orthorhombic HfSn₃O₅ in Pcca, orthorhombic; r²SCAN+rVV10; theoretical smallest direct band-gap energy E_g,dir: 0.65 eV
macedonite (lead titanate); r²SCANh; theoretical smallest direct band-gap energy E_g,dir: 4.00 eV; theoretical band gap in the presence of spin-orbit coupling: 2.88 eV; mass per unit volume: 7.64 g/cc; decomposition energy ΔE_d (compound minus competing phases): -22 meV/atom [experiment: density = 7.94 g/cm³]
trigonal NaMgAlIrO₆ in P312, trigonal; DFT-HSE06; theoretical smallest direct band-gap energy E_g,dir: 2.02 eV
triclinic HfWO₄ in P-1, triclinic; r²SCAN+U; theoretical smallest direct band-gap energy E_g,dir: 1.75 eV
cubic B₄AsP₃ in P-43m, cubic; DFT-HSE06; theoretical smallest direct band-gap energy E_g,dir: 1.91 eV
monoclinic Te₂SO₃ in P2₁, monoclinic; r²SCAN+rVV10; theoretical smallest direct band-gap energy E_g,dir: 1.21 eV
monoclinic ZnNi₂GeO₅ in C2, monoclinic; r²SCAN+U; theoretical smallest direct band-gap energy E_g,dir: 0.87 eV
cubic magnesium iron hydride in Fm-3m, cubic; DFT-r2SCAN; theoretical smallest direct band-gap energy E_g,dir: 2.48 eV
monoclinic B₂₄C₃O₂ in Cm, monoclinic; DFT-HSE06; theoretical smallest direct band-gap energy E_g,dir: 3.46 eV
monoclinic calcium carbide in P2, monoclinic; DFT-r2SCAN; theoretical smallest direct band-gap energy E_g,dir: 1.25 eV
rhombohedral Cr₂Ru₂O₁₁ in R-3m, rhombohedral; r²SCAN+U+rVV10; theoretical smallest direct band-gap energy E_g,dir: 0.71 eV
CsAgMoS4 in P4/n; DFT-HSE06; theoretical smallest direct band-gap energy E_g,dir: 2.10 eV
monoclinic SrLa₂CoO₆ in P2₁/c, monoclinic; r²SCAN+U; theoretical smallest direct band-gap energy E_g,dir: 2.04 eV
cubic BaTcO₃ in Pm-3m, cubic; DFT-HSE06; theoretical smallest direct band-gap energy E_g,dir: 2.79 eV; mass per unit volume: 7.25 g/cc; decomposition energy ΔE_d (compound minus competing phases): -60 meV/atom
orthorhombic Ti₂TcO₆ in Pbcn, orthorhombic; DFT-HSE06; theoretical smallest direct band-gap energy E_g,dir: 2.93 eV
TiW2O7 in Pnna; r²SCAN+U+rVV10; theoretical smallest direct band-gap energy E_g,dir: 0.59 eV
LaGeP2 in P-1; r²SCAN+rVV10; theoretical smallest direct band-gap energy E_g,dir: 0.56 eV
orthorhombic MnGeBO₅ in Pnma, orthorhombic; r²SCAN+U; theoretical smallest direct band-gap energy E_g,dir: 2.33 eV
monoclinic GeSi₂Te₅ in P2₁/c, monoclinic; r²SCAN+rVV10; theoretical smallest direct band-gap energy E_g,dir: 0.92 eV
monoclinic Zn₂Al₂O₅ in C2/m, monoclinic; DFT-r2SCAN; theoretical smallest direct band-gap energy E_g,dir: 2.48 eV
PmScSiO5 in P212121; DFT-r2SCAN (remark: 4f levels left out); theoretical smallest direct band-gap energy E_g,dir: 5.01 eV
orthorhombic Ba₃LaCuAs₄ in Pmmn, orthorhombic, no spin; DFT-r2SCAN; theoretical smallest direct band-gap energy E_g,dir: 0.14 eV
trigonal CdCo₃S₄ in P3m1, trigonal; DFT-HSE06; theoretical smallest direct band-gap energy E_g,dir: 2.73 eV
monoclinic ZnAl₂GeSe₆ in C2, monoclinic; r²SCAN+rVV10; theoretical smallest direct band-gap energy E_g,dir: 1.91 eV
monoclinic Li₄SeS₄ in C2/m, monoclinic; HSEsol; theoretical smallest direct band-gap energy E_g,dir: 2.40 eV; mass per unit volume: 1.92 g/cc; decomposition energy ΔE_d (compound minus competing phases): 117 meV/atom
orthorhombic InAlN₂ in Pna2₁, orthorhombic, no spin; r²SCAN+rVV10; theoretical smallest direct band-gap energy E_g,dir: 2.04 eV [experiment: Al0.5In0.5N (alloy, wurtzite, P63mc): optical gap = 2.56 eV (film, sputtered on sapphire, degenerate n-type 10^20-10^21 cm-3, Burstein-Moss shifted)]
Zn3MoO6 in P31m; DFT-HSE06; theoretical smallest direct band-gap energy E_g,dir: 4.45 eV
AlRuO4 in I41md; DFT-HSE06; theoretical smallest direct band-gap energy E_g,dir: 1.48 eV; mass per unit volume: 5.48 g/cc
monoclinic Cd₃InCr₈AsSe₃S₁₂ in Pm, monoclinic; DFT-HSE06; theoretical smallest direct band-gap energy E_g,dir: 1.40 eV
monoclinic RbNa(NO₃)₂ in Pc, monoclinic; DFT-HSE06; theoretical smallest direct band-gap energy E_g,dir: 5.24 eV
VBO4 in I-4; DFT-HSE06; theoretical smallest direct band-gap energy E_g,dir: 4.63 eV; mass per unit volume: 2.38 g/cc; decomposition energy ΔE_d (compound minus competing phases): -8 meV/atom
CrF2 in P21/c; r²SCAN+U; theoretical smallest direct band-gap energy E_g,dir: 2.02 eV